| Formula | Symmetry | Case | Method | Lattice constant a [Å] | Lattice constant c [Å] | Mean distance from the doped site to its 4 nearest neighbours [Å] | Change in volume per atom [%] |
|---|---|---|---|---|---|---|---|
| C11b Cr2Al | I4/mmm, tetragonal | Mo(Cr), dopant: Mo, 5.56% | r²SCAN | 2.947 | 8.663 | 2.446 | 1.550 |